Computed values

CHCHO adsorbed on Ru(10-11) / rev-vdW-DF2 / Bader charge on the adsorbate (net): -0.75 e / Δφ on adsorption at 0.93 nm² per adsorbate: -0.33 eV / upper end of the adsorbate's harmonic vibrational spectrum: 3015 cm^-1
Al-for-Hf substitution in the Ti₃AlC(001)/a-HfO₂/Ti₃AlC(001) stack, 2.9 Å from the electrode's outer plane at interface 1, at a site bonded to 1 Al + 5 O, 7.2×10¹³ per cm² / PBEsol (remark: one site in one model) / electron transfer to the electrode from the defect (QTAIM/Bader), number of electrons: -0.59 / net atomic charge of Al from Bader analysis: 2.52 e